First-principles data

PBEsol predicts that the band of the bend of OH bonded to Si (the higher in wavenumber of 2 such; one mode per cell) at the reacting site before the step Zn-O-H* + HfCl4 → Zn-O-HfCl3* + HCl (earlier: ZnMe2 binds at O-H and loses Me as CH4, then H2O replaces the grafted group's Me with OH, releasing CH4) on α-cristobalite SiO2(101) surface with 4.9 single silanol groups per nm² (cell area 1.6 nm²) (remark: not checked against measurements; rough, from few k-points) has a sum of the two in-plane components of the infrared intensity per cell of 54 km/mol.